First-principles data

At the LDA level, ordered Sn$_{0.5}$Ge$_{0.5}$S$_{1.5}$Se$_{0.5}$ in P1 (+3% equibiaxial strain in (001)) shows an average electron effective mass of 0.27 m_e. According to PBE+D3(BJ), ordered AgCl$_{0.25}$I$_{0.75}$ in P3m1 (uniaxial strain ∥ [11$\bar{2}$0]: -1%) has an average electron effective mass of 0.24 m_e. At the PBE level, ordered Mg$_{0.25}$Cd$_{0.5}$Zn$_{0.25}$O in Pm (uniaxial strain ∥ [001]: +2%) shows an average electron effective mass of 0.14 m_e. At the LDA level, YAlO$_3$ in P3m1 shows an average electron effective mass of 0.39 m_e. At the r2SCAN level, Al$_3$AsSb$_2$ in P3m1 shows an average electron effective mass of 0.12 m_e. According to r2SCAN+D3(BJ), ordered Sn$_{0.5}$Si$_{0.25}$Ge$_{0.25}$O$_2$ in Pmmm (uniaxial strain ∥ [100]: +0.5%) has an average electron effective mass of 0.25 m_e. According to PBEsol, ordered Ba$_{0.5}$Sr$_{0.5}$TiO$_3$ in Imm2 (+3.6% equibiaxial strain in (010)) has an average electron effective mass of 0.94 m_e. According to PBE, trigonal NbLiO$_3$ (applied [1$\bar{1}$00]–[0001] shear of +2.25%) (remark: doubtful) has an average electron effective mass of 1.42 m_e. At the PBE level, Na4AuCuP2 in C2/m (+3% biaxial strain in the (100) plane, other dimensions held) (remark: doubtful) shows an average electron effective mass of 0.25 m_e. According to GFN1-xTB (tight binding), ordered Hf$_{0.25}$Zr$_{0.75}$S$_2$ in P1 ([100] axis strained by -2.4%, remaining dimensions unchanged) (remark: doubtful) has an average electron effective mass of 8.14 m_e. At the PBEsol level, Zr$_3$PbBa$_2$O$_9$ in P4/mmm (remark: doubtful) shows an average electron effective mass of 0.58 m_e. According to r2SCAN, TiSnPbSrO$_6$ in I$\bar{4}$ (+1.5% equibiaxial strain in (100)) (remark: doubtful) has an average electron effective mass of 0.64 m_e.